encounter complex in the gas-phase protolytic reaction of Ta(OH)2Br3 with H2O yielding Ta(OH)3Br2 and HBr, singlet; ωB97X-D3(BJ); hydrogen–bromine distance for the bond that the reaction forms 2.74 angstrom; Mayer bond order of the H–Br bond formed in the reaction 0.00
the aqueous conversion of [Mn(C2H5O7P2)(H2O)4]⁻ (octahedral, sextet, ligand bound by 2 phosphoryl O, protonated at alcohol O and phosphoryl O) to [Mn(C2H5O7P2)(H2O)3]⁻ (octahedral, sextet, ligand bound by 3 phosphoryl O, protonated at alcohol O and phosphoryl O), balanced by liquid water; ligand, in any protonation state: 1-hydroxyethane-1,1-diphosphonate; PBE0-D3(BJ)/SMD//B3LYP-D4 with no outer waters (remark: not checked against measurements); standard ΔG at 25 °C 1.1 kJ/mol
gas-phase dissociative electron attachment e⁻ + RuH(hfac)(CO)2 → Ru(hfac)(CO)2⁻ + H, hfac: hexafluoroacetylacetonato; ωB97M-V//ωB97X-D3(BJ) (remark: not checked against measurements); thermochemical threshold at 0 K 0.39 eV
TiAl [P4/mmm], L10 structure, in uniaxial strain normal to (110), lateral lattice held; r2SCAN (remark: past the first instability in r2SCAN); true tensile stress σ at ε = 12% 16.2 GPa; true tensile stress σ at ε = 15% 18.2 GPa; true tensile stress σ at ε = 18% 19.5 GPa; true tensile stress σ at ε = 21% 20.4 GPa; true tensile stress σ at ε = 24% 20.8 GPa; true tensile stress σ at ε = 27% 20.9 GPa
non-crystalline La2Hf2O7, reaction La-O + HCl → La-Cl + H-O of one molecule with one La-O bond, at one 2.41 Å bond picked for a low transition state and for a low product, with the attacked La bonded to 6 O, and the leaving O to 1 Hf and 2 La at angles of 86° and 117° to the bond; PBE0-D3(BJ) on r²SCAN+rVV10 geometries (remark: a learned potential made the glass); theoretical supercell bandgap at the Γ point prior to insertion of the molecule 6.05 eV
pristine rhodium (111) substrate, Al atom (in C2H6Al; bonded to 2 C, and to 3 Rh of the surface) of the adsorbed product of the step AlMe3 → AlMe2* + Me*, coverage 1.01 per nm²; r²SCAN+rVV10 (remark: the product may have lower forms); shortest Al-C bond distance 1.95 angstrom; longest Al–C bond 2.29 angstrom; distance from Al to the nearest surface Rh atom 2.40 angstrom; length of the longest bond from aluminum to surface rhodium 2.48 angstrom; z coordinate relative to the highest non-hydrogen atom of the slab without adsorbate 2.0 angstrom
α-germanium, F interstitial defect neighboring a substitutional S dopant (F_i–S_Ge), net spin 1 μB at charge 0 and 0 μB at charge -1; HSE06 (remark: one charge is never the lowest (negative U); it has rearranged away from the named sites); (-/0) acceptor level above the valence band 0.59 eV; (-/0) acceptor level below the conduction band 0.20 eV
V(111)/Pca2_1-HfO2(111)/V(111) junction in short circuit, 6 cation planes thick, bcc V strained to fit the film, abrupt single-domain model, polarization counted from cubic fluorite; LDA on r²SCAN+rVV10 geometries (remark: the same calculation in HSE06 missed its lab check; an electrode reconstructed); conduction-band offset from the electrode Fermi level (P away from the interface) 1.02 eV; n-type SBH (polarization into the interface) 1.16 eV; hole barrier height for polarization directed away from the interface 3.26 eV; hole barrier height for polarization directed toward the interface 3.11 eV
2H-molybdenum(IV) telluride, Ca at the Mo position (Ca_Mo); r²SCAN+rVV10 (remark: this charge state isn't settled); Bader charge of the Ca atom in charge state 0 1.29 e; Bader charge of the Ca atom in charge state -1 1.28 e
pristine (0001) facet of α-phase Al2O3, surface O atom (bonded to 5 Al; 2.1 Å below the adsorbate-free surface's top heavy atom; one of 3 alike) beside reacted SiMe2Cl2 (split into C2H6ClSi (on O) and Cl (on Al)), coverage 0.73 per nm²; r²SCAN+rVV10 (remark: other products may be lower); shortest O-Al bond distance 1.88 angstrom; longest O–Al bond 2.23 angstrom
elemental silicon-I, Cr interstitial defect neighboring a substitutional Al dopant (Cr_i–Al_Si), in its lowest form at each charge; r2SCAN; (0/+) donor level above the valence band 0.13 eV; pressure coefficient of the (+1/0) transition level relative to the valence band maximum 1 meV/GPa; ∂(E_CBM − ε(+1/0))/∂P -19 meV/GPa
non-crystalline Y2Si2O7, reaction Si-O + HF → Si-F + H-O of one molecule with one Si-O bond, at one 1.57 Å bond picked for a low transition state, with the attacked Si bonded to 4 O, and the leaving O to 1 Si and 2 Y at angles of 125° and 140° to the bond; rev-vdW-DF2 on r²SCAN+rVV10 geometries (remark: the same calculation in r2SCAN+rVV10 missed its lab check on reaction energies; a learned potential made the glass; other bonds change too; the search is unsure in glasses with a metal; the attacked bond doesn't fully break); reaction energy relative to the gas-phase molecule and the pristine glass (negative = exothermic) -0.15 eV